At the r2SCAN+rVV10 level, adsorbed WF₆ on the clean (001) face of tetragonal W₂N (isostructural with β-Mo₂N) (intact molecule, surface coverage 0.68 nm^-2) (remark: partly dissociated, with a bond stretched by over 18%; the surface is metastable, as it has a lower form) shows an adsorbate net charge from Bader analysis of -1.52 e and a work function change upon adsorption of 0.94 eV.